Computed values

a-InGaZnO4 (low density, 5.53 g/cc), Ga atom (bonded to 4 O; 3.63 Å from the defect) at an O vacancy (charge 0; the missing O was bonded to 1 In, 1 Ga and 2 Zn; nearest metals In at 1.9 Å, Zn at 2.0 Å, Zn at 2.2 Å, Ga at 2.3 Å and Zn at 3.6 Å) by DFT (r2SCAN) (remark: such values missed their lab check; a learned potential made the glass) → quadrupole coupling C_Q of ⁷¹Ga -26.3 MHz, field-gradient asymmetry η 0.43